Calculated properties

Si(100)-(2×1) surface with all dimers doubly occupied by F (one per dimer atom), one impact of a neutral 25 eV Xe atom, polar angle 0°, aim 0.1 Å from highest Si, trajectory clearing F at 1.5 Å above the top by 0.59 Å and Si at the top by 0.10 Å, T<sub>slab</sub> = 0 K, depth origin at the host's highest atom, positive downward; r2SCAN molecular dynamics (remark: one trajectory, not a mean); E<sub>k</sub>(projectile) at t = 60.7 fs: 12.06 eV; E<sub>k</sub>(projectile) at t = 76.7 fs: 8.87 eV; E<sub>k</sub>(projectile) at t = 131.9 fs: 1.30 eV; E<sub>k</sub>(projectile) at t = 257.3 fs: 0.18 eV; E<sub>k</sub>(projectile) at t = 374.3 fs: 2.38 eV; E<sub>k</sub>(projectile) at t = 440.3 fs: 2.47 eV
α-quartz SiO2(0001) with 9.7 geminal silanols per nm², after 9.7 exchanges per nm² of OH for F, one impact of a neutral 50 eV Ar atom, incident along the normal, aimed at a point 0.1 Å from the highest Si atom, on a line that passes 0.91 Å from F 1.3 Å above the top and 0.10 Å from Si at the top, slab at 0 K, depths below the host's highest atom, negative above it; r2SCAN molecular dynamics (remark: one trajectory, not a mean); E<sub>k</sub>(projectile) at t = 25.9 fs: 10.23 eV; E<sub>k</sub>(projectile) at t = 38 fs: 5.02 eV; E<sub>k</sub>(projectile) at t = 66.5 fs: 1.97 eV; E<sub>k</sub>(projectile) at t = 137.9 fs: 0.73 eV; E<sub>k</sub>(projectile) at t = 200.6 fs: 0.79 eV; E<sub>k</sub>(projectile) at t = 264.7 fs: 0.79 eV
β-Si3N4(0001) with 6.0 NH2 and 6.0 NH per nm², after 6.0 exchanges per nm² of NH2 for F, one impact of a neutral 25 eV Ar atom, incident along the normal, on a line that passes 0.14 Å from H 0.7 Å above the top and 0.53 Å from N 0.2 Å below the top, slab at 0 K, at the moment of the greatest force on the projectile; r2SCAN molecular dynamics (remark: the total energy wasn't well conserved; one trajectory, not a mean); E<sub>kin</sub>,proj: 7.86 eV
monolayer WSe<sub>2</sub>, one impact of a neutral 25 eV Ar atom, θ = 0°, impact parameters 0.51 Å to the topmost Se and 1.48 Å to W 1.7 Å below the top, T = 0 K, depth z positive into the slab from the highest host atom, z < 0 above it; r2SCAN molecular dynamics (remark: one trajectory, not a mean); E<sub>k</sub>(projectile) at t = 1.2 fs: 25.01 eV; E<sub>k</sub>(projectile) at t = 7.1 fs: 24.92 eV; E<sub>k</sub>(projectile) at t = 13 fs: 24.06 eV; E<sub>k</sub>(projectile) at t = 19.3 fs: 19.13 eV; E<sub>k</sub>(projectile) at t = 27.1 fs: 4.55 eV; E<sub>k</sub>(projectile) at t = 28.8 fs: 3.28 eV
chlorinated monoclinic HfO2(-111), with 2.3 terminal Cl and 6.9 bridging Cl per nm², one impact of a neutral 15 eV Ar atom, incident along the normal, aimed at a point 0.1 Å from the highest Hf atom, on a line that passes 0.10 Å from Hf at the top and 1.27 Å from O 1.5 Å below the top, slab at 0 K, depths below the host's highest atom, negative above it; r2SCAN molecular dynamics (remark: one trajectory, not a mean); E<sub>k</sub>(projectile) at t = 1.3 fs: 15.03 eV; E<sub>k</sub>(projectile) at t = 8.9 fs: 14.97 eV; E<sub>k</sub>(projectile) at t = 16.6 fs: 14.44 eV; E<sub>k</sub>(projectile) at t = 24.3 fs: 12.53 eV; E<sub>k</sub>(projectile) at t = 34.3 fs: 7.91 eV; E<sub>k</sub>(projectile) at t = 44.2 fs: 0.81 eV
free monolayer of h-BN, one impact of a neutral 25 eV H atom, normal incidence on a 0 K slab, aimed 0.1 Å off the highest B, the path missing an B at the top by 0.10 Å and an N at the top by 1.38 Å, z measured downward from the host's highest atom, negative above it; r2SCAN molecular dynamics (remark: one trajectory, not a mean); E<sub>k</sub>(projectile) at t = 5.7 fs: 18.22 eV; E<sub>k</sub>(projectile) at t = 6.7 fs: 18.91 eV; E<sub>k</sub>(projectile) at t = 7.8 fs: 19.03 eV
bare amorphous Al<sub>2</sub>O<sub>3</sub>, one impact of a neutral 25 eV Ar atom, impinging along the normal, 0.1 Å from the highest Al atom, its line 0.10 Å from an Al 0.5 Å down from the top and 1.69 Å from an O at the top, 0 K slab, depth counted downward from the host's highest atom, negative above it; r2SCAN molecular dynamics (remark: one trajectory, not a mean; a learned potential made the glass); E<sub>k</sub>(projectile) at t = 1.2 fs: 25.03 eV; E<sub>k</sub>(projectile) at t = 7.1 fs: 25.03 eV; E<sub>k</sub>(projectile) at t = 13 fs: 24.78 eV; E<sub>k</sub>(projectile) at t = 19 fs: 22.44 eV; E<sub>k</sub>(projectile) at t = 25.9 fs: 6.23 eV; E<sub>k</sub>(projectile) at t = 27.4 fs: 3.30 eV
initially bare TiN(100), after 5.6 exchanges per nm² of N for O, one impact of a neutral 25 eV Ar atom, incident along the normal, on a line that passes 1.02 Å from O at the top and 1.35 Å from Ti 0.2 Å below the top, slab at 0 K, depths below the host's highest atom, negative above it; r2SCAN molecular dynamics (remark: one trajectory, not a mean); E<sub>k</sub>(projectile) at t = 38.5 fs: 2.54 eV; E<sub>k</sub>(projectile) at t = 75.9 fs: 0.47 eV; E<sub>k</sub>(projectile) at t = 126.4 fs: 2.91 eV; E<sub>k</sub>(projectile) at t = 157.3 fs: 3.96 eV; E<sub>k</sub>(projectile) at t = 171.3 fs: 4.10 eV; E<sub>k</sub>(projectile) at t = 199.4 fs: 4.13 eV